First-principles data

Crystal & Space group & Theory & Magnetic moment [μB per atom] \\
\hline
Lu$_5$Co$_{19}$B$_2$C$_4$ & P6/mmm & GGA-PBE & 0.4 \\